DFT results

We ran GGA-PBEsol on the (11-20) surface of TaFeB4 [P6/mmm] (6.2 Å film) and found that its workfunction is 4.60 eV.